DFT results

a Si dangling bond (backed by two Si and one O) with added S near the interface of HfO2/SiO2 on Si(001), 0.5 Å into the Si from interface 4, the lower (001) face of Si against SiO2
functional: r2SCAN
remark: one site in one model; the site was built around H, so may be tight; a lower structure may be missing; its depth differs with its charge; not checked against measurements
S binding energy at fixed charge state q = -1 (free-atom reference, positive = bound): 4.91 eV
sulfur binding energy referenced to the free atom for a Fermi level in the middle of the silicon band gap (positive when bound): 4.45 eV
BE relative to gas-phase atomic S (E_C − E_F = 0 in Si, positive = favorable binding): 4.82 eV

O vacancy with added S near the interface of amorphous SiO2 on monolayer MoS2, 1.8 Å into the amorphous SiO2 from interface 1
functional: HISS
remark: one site in one model; not checked against measurements
S binding energy at fixed charge state q = 0 (free-atom reference, positive = bound): 5.41 eV
atomic S binding energy (positive if bound), E_F at mid-gap of single-layer MoS2: 5.41 eV
binding energy (positive if bound) relative to a free S atom, Fermi level at the CBM of monolayer MoS2: 5.41 eV

O vacancy with added S near the amorphous SiO2/amorphous InGaZnO4 interface, 6.4 Å into the amorphous InGaZnO4 from interface 1
functional: r2SCAN
remark: one site in one model; a nearby site is lower; a lower state of another sort isn't counted; a lower structure may be missing; not checked against measurements
energy gain on capture of a free S atom (positive if bound), Fermi level at the a-InGaZnO4 conduction band minimum: 4.15 eV

O vacancy with added S near the amorphous HfO2/amorphous In2O3 interface, 2.0 Å into the amorphous HfO2 from interface 1
functional: HISS
remark: one site in one model; a lower state of another sort isn't counted; a lower structure may be missing; includes a wider rearrangement of the stack; not checked against measurements
energy released on binding a free S atom, with the Fermi level at the valence-band maximum of amorphous In2O3: 12.67 eV
S binding energy with E_F at midgap of a-In2O3 (free-atom reference, positive = bound): 6.75 eV

an O vacancy with added S near the interface of amorphous La2O3 on amorphous SiO2, 1.8 Å into the amorphous La2O3 from interface 1
functional: HISS
remark: one site in one model; the defect moves or rebonds away from this site; a lower structure may be missing; includes a wider rearrangement of the stack; an unsure charge correction; its depth differs with its charge; not checked against measurements
S binding energy at fixed charge state q = +2 (free-atom reference, positive = bound): 4.10 eV